{"compound": "Mn₆IrPtN₂", "space_group": "P4/mmm", "method": "DFT-PBE", "remark": "doubtful", "magnetic moment [μB/atom]": 1.3}
{"compound": "Au₃In₂", "space_group": "C2/m", "system": "constrained to the Au₃Cd₂ lattice", "method": "DFT-PBEsol", "mean distance to the closest neighbouring atom [Å]": 2.854, "⟨d_NN⟩ (In site, 12-fold coordination) [Å]": 2.944}
{"compound": "Ga₈N₅P₃", "space_group": "P3m1", "method": "PET-OMat-S (machine-learned potential)", "elastic stiffness constant C44 [GPa]": 58.06, "ν (Hill average)": 0.257, "Vickers hardness predicted by an empirical model [GPa]": 9.596, "speed of sound (longitudinal, polycrystalline) [km s⁻¹]": 6.206, "transverse elastic wave velocity in the polycrystal [km s⁻¹]": 3.550, "Debye temperature from elastic constants [K]": 477.9}
{"compound": "InAgO", "space_group": "Cmme", "system": "at 9 GPa", "method": "rSCAN", "N(E) within ~0.2 eV of E_F [states/eV per atom]": 0.105}
{"compound": "ordered CdSe₀.₅S₀.₅", "space_group": "Pmn2₁", "system": "+1.5% isotropic strain within the (001) plane", "method": "MACE-MPA-0 (machine-learned potential)", "strain-induced change in total energy [meV/atom]": 1.297, "average of the two in-plane principal stresses (tension taken as positive) [GPa]": 0.483}
{"compound": "silicon dioxide (SiO₂)", "space_group": "Pna2₁", "system": "-3% isotropic strain within the (001) plane", "method": "DFT-PBE", "maximum distance from Si to its first-shell neighbors [Å]": 1.629, "out-of-plane strain ε_⊥ for the (001) orientation [%]": 0.347}
{"compound": "ordered TaSi₁.₅Ge₀.₅", "space_group": "Amm2", "method": "PET-OMAD-S (machine-learned potential)", "remark": "without LO-TO splitting", "highest-frequency Γ mode without LO–TO splitting [cm⁻¹]": 325}
{"compound": "ordered In₀.₅Ga₀.₅P₀.₅Sb₀.₅", "space_group": "P3m1", "system": "-1% isotropic strain within the (0001) plane", "method": "DFT-PBEsol", "atomic volume [A^3/atom]": 27}
{"compound": "InMnBr₃", "space_group": "R3m", "method": "DFT-PBEsol", "remark": "not the ground state", "elastic stiffness constant C44 [GPa]": 11.86, "largest atomic spin magnetic moment [μB]": 4.300, "ν (Hill average)": 0.311, "speed of sound (longitudinal, polycrystalline) [km s⁻¹]": 3.074, "transverse elastic wave velocity in the polycrystal [km s⁻¹]": 1.610, "Debye temperature from elastic constants [K]": 174.4}
{"compound": "niobium(IV) carbide (NbC)", "space_group": "R3m", "method": "rev-vdW-DF2", "mass per unit volume [g/cc]": 6.737, "mean distance to the closest neighbouring atom [Å]": 2.084, "lattice parameter along the a axis [Å]": 3.200, "cell length c [Å]": 17.50, "⟨d_NN⟩ (Nb site, 3-fold coordination) [Å]": 2.108, "lab value": "NbC (cubic, Fm-3m): density = 7.82 g/cm³ (298 K)"}
{"compound": "YCI", "system": "two-dimensional structure, uniaxially strained in-plane by +4.5%, normal to a shortest lattice vector", "method": "DFT-r2SCAN", "WF [eV]": 4.5}
{"compound": "D022 MoAl₃", "system": "uniaxially strained by -0.8% along [110]", "method": "DFT-PBEsol", "lattice parameter along the a axis [Å]": 3.760, "cell length c [Å]": 8.339, "mass per unit volume [g/cc]": 4.982, "mean distance to the closest neighbouring atom [Å]": 2.648, "shortest Mo–neighbor distance in the first coordination shell [Å]": 2.648, "maximum distance from Mo to its first-shell neighbors [Å]": 2.807}
{"compound": "CaAgAs", "space_group": "P6̄2m", "system": "-1.6% isotropic strain within the (0001) plane", "method": "PET-MAD-S 1.6 (machine-learned potential)", "strain-induced change in total energy [meV/atom]": 4.491, "average of the two in-plane principal stresses (tension taken as positive) [GPa]": -2.170}
{"compound": "zincblende mercuric telluride", "method": "DFT (LDA)", "remark": "doubtful: it includes the strain energy of another functional's geometry", "E − E(P3121) [meV/atom]": -38.29}
{"compound": "SiPb", "space_group": "F4̄3m", "method": "DFT-PBEsol", "calculated E_g [eV]": 0.0}
{"compound": "yttrium(III) chloride (YCl₃)", "system": "two-dimensional structure, both in-plane lattice constants changed by +1.5%", "method": "DFT-PBE", "remark": "doubtful", "conduction-band effective mass [m_0]": 2.54}